Calculated properties

hexagonal Ru4Rh3Ni intermetallic (P-6m2), (11-20) slab, 5.4 Å film by MACE-MPA-0 (machine-learned potential) => surface energy per unit area 2.76 J m-2
cubic Ir7Zn intermetallic (Fm-3m), neutral Vac(Ir) center (next to 10 Ir and 2 Zn), 32-atom cell by DFT (r2SCAN) => mean radial shift ⟨Δr⟩ of the defect's first neighbours (negative if inward) -0.022 Å, maximum atomic displacement in the host lattice 0.139 Å
pyrite-type PdN2 (Pa-3) by hybrid DFT (HSE06) => computed highest occupied to lowest unoccupied eigenvalue gap 0.170 eV
YIr2P2 (P4/nmm), (100) surface, 8.2 Å film by hybrid DFT (HSE06) => workfunction 4.26 eV
rhombohedral Ta3Nb4Co6 intermetallic (R-3m), (10-11) slab, 12.6 Å film by DFT (PBEsol) => mean nearest-neighbor separation 2.497 Å, film thickness measured between the outermost atomic centers 11.77 Å, minimum atomic pair distance r_min 2.355 Å
monoclinic AgCuAlGaSe4 (Pm) by DFT (r2SCAN) => mean nearest-neighbour (NN) distance of aluminum for a coordination number of 4 2.423 Å, mean nearest-neighbour (NN) distance of gallium for a coordination number of 4 2.446 Å
cubic ZrMnZn4 intermetallic (F-43m) by DFT (r2SCAN) => ΔEf -0.19 eV/atom
orthorhombic hafnium cobalt germanide Hf3CoGe2 (Pnma), (1 0 0) slab, 10.5 Å film by hybrid DFT (HSE06) (remark: doubtful: it includes the strain energy of another functional's geometry) => surface energy per unit area 1.86 J m-2
palladium telluride PdTe, (11-20) surface slab, about 10 Å thick, with Fe for the outermost Pd by TM => workfunction 4.56 eV
TbTlSe2 (R-3m), (11-20) surface, 6.2 Å film by DFT (PBEsol) => electron affinity 4.04 eV
BaAg2VS4 (I222), (010) surface, 3.5 Å film by DFT (PBEsol) => maximum local spin moment 0.887 μ_B
Sr3TiO5 (I4/mcm) by r²SCAN50 => computed largest energy gap near the Fermi level 7.971 eV, computed highest occupied to lowest unoccupied eigenvalue gap 7.971 eV
orthorhombic bismuth gallium oxide BiGaO3 (Pnma) by PBEsol+D3(BJ) => me* 0.63 m_e
monoclinic Ni2Cu3AlIn4 intermetallic (Cm) by HISS => computed Eg 0.00 eV
tetragonal Ge3Si2C (I-4m2), neutral Vac(Ge) center (next to 4 Si), 54-atom cell by HISS => density of states N(E) averaged over approximately EF ± 0.4 eV 0.043 states/eV per atom
hexagonal UPt3 intermetallic (P63/mmc), (10-10) slab, 9.8 Å film by HISS (remark: doubtful) => workfunction 3.84 eV
cubic tantalum manganese silicide TaMn2Si (Fm-3m) by hybrid DFT (HSE06) (remark: doubtful: it includes the strain energy of another functional's geometry) => ΔEf 0.31 eV/atom
monoclinic gallium aluminum arsenide Ga3Al4As7 (Cm), neutral Vac(As) center (site 6 of 7), 28-atom cell by DFT (r2SCAN) => mean radial shift ⟨Δr⟩ of the defect's first neighbours (negative if inward) -0.240 Å, maximum atomic displacement in the host lattice 0.586 Å
monoclinic Ca3Cu3Zn8 intermetallic (C2/m), Ga(Zn) center (5-fold site), 1 in 16 by hybrid DFT (HSE06) => ΔE_sub -0.35 eV
SiS2, (010) film, about 12 Å thick by HISS => ionization potential 7.80 eV
rhombohedral hafnium zinc nitride Hf2ZnN (R-3m), (11-20) slab, 8.0 Å film by DFT-LDA => density of states N(E) averaged over approximately EF ± 0.2 eV 0.592 states/eV per atom
Zr6CN (P-31c), neutral N vacancy, 32-atom cell, from the pure elements by WC (remark: doubtful: it includes the strain energy of another functional's geometry) => E_form 4.66 eV
MgZn2In2O6 (Cm) by r²SCAN+D4 => volume 12.6 A^3/atom
Hf2ZrNi4Ge2Si2 (Imm2) by DFT (r2SCAN) => volume 14.3 A^3/atom